Simulation summary

Within AM05, antiperovskite Ca3PbO (Pm-3m) (remark: without LO-TO splitting) is found to have a highest zone-center phonon frequency of 280 cm-1.
Within rev-vdW-DF2, GeBi4Te7 (P-3m1) is found to have a volume of 33 Å³/atom.